formula, space group, functional, remark, result
LaYInGa, No. 99, rSCAN, -, V/N 26.6 Å³ per atom
In2GaAlSb3P, Cm, r²SCAN, -, max. Γ phonon freq. (computed cell) 328.1 cm^-1
FePtNi, No. 107, HSE06, doubtful: it relaxed to a cell whose proportions differ from the given one's by over 8%, formation enthalpy -0.37 eV/atom
MgHgZnS3, No. 44, PET-OMAD-S (machine-learned potential), -, formation enthalpy -0.80 eV/atom
SrAuCuGe2, No. 119, PET-OMAD-S (machine-learned potential), -, compression modulus 76 GPa
Au2CdSiSeS2Te, No. 8, CAM-B3LYP, -, V/N 26.2 Å³ per atom
Hg3ZnSe2Te2, R3m, Stillinger-Weber (force field), -, elastic modulus C44 15.52 GPa; Poisson's ratio ν_H in the Hill approximation 0.341; isotropic aggregate V_P 3.068 km/s; transverse wave speed c_T in a polycrystalline solid 1.508 km/s; elastic Debye temperature θ_D 163.1 K
Ga4AlAs2Bi3, No. 44, PBEsol, -, "near-Fermi-level density of states (DOS, window half-width ≈ 0.2 eV) 0.047 states/eV per atom; isotropic shear modulus μ (Hill approximation) 27.04 GPa; Young's modulus (Voigt–Reuss–Hill average) 68.80 GPa; Poisson's ratio ν_H in the Hill approximation 0.272; isotropic aggregate V_P 3.655 km/s; transverse wave speed c_T in a polycrystalline solid 2.045 km/s"